First-principles data

Σ5 (310)[001] symmetrical tilt grain boundary of CsCl-type RuAl with interstitial boron, solute coverage 1.18 atoms/nm²
functional: RPBE
remark: not checked against measurements
ΔE$_{seg}$, most stable site, referenced to the like site in bulk RuAl (negative for binding): -1.27 eV